## B2H6 adsorbed on amorphous HfO2 with 6.7 OH per nm², coverage 0.84 per nm², intact
r2SCAN+rVV10 results
remark: one small patch, and a learned potential made the glass
shortest non-bonded adsorbate H to surface Hf distance: 2.85 angstrom
largest Δd(B-H) on adsorption: 0.006 angstrom